DFT results

rev-vdW-DF2 run on MoO2(NH)Cl2 bound to the (001) face of β-Mo2N terminated by both molybdenum and nitrogen finished: N-H bond length of the adsorbed species = 1.02 Å, Mo-O bond length of the adsorbed species = 1.89 Å
rev-vdW-DF2 run on Ti(NH)F4 adsorbed on the N/Ti termination of TiN(100) finished: N-H bond length of the adsorbed species = 1.02 Å
rev-vdW-DF2 run on Hf(NH)F3 adsorbed on the Hf/N termination of HfN(100) finished: N-H bond length of the adsorbed species = 1.02 Å
rev-vdW-DF2 run on CH3NHCH2 adsorbed on the Al/Co termination of CoAl(110) finished: N-H bond length of the adsorbed species = 1.03 Å
rev-vdW-DF2 run on Ta(NH)F3/ε-TaN(10-11) (N-terminated surface) finished: N-H bond length of the adsorbed species = 1.03 Å